Q: What does r2SCAN-D4//ωB97X-D3(BJ) give for the gas-phase dissociative electron attachment e⁻ + SnMeF3 → SnF3⁻ + CH3 (remark: not checked against measurements)?
A: The 0 K thermochemical limit for the reaction is -1.22 eV.

Task: estimate the TASK on r2SCAN geometries result for the shifted antiphase boundary on (110) in SiC (space group F-43m) (after sliding sideways from the ideal structure, repeated every 30 Å) (remark: not checked against measurements; a shift away from the gap comes only from the repetition; not converged with the faults' spacing).
Answer: calculated BGN 0.077 eV, VBM shift relative to the perfect crystal 0.162 eV and E_CBM − E_CBM(perfect crystal) 0.085 eV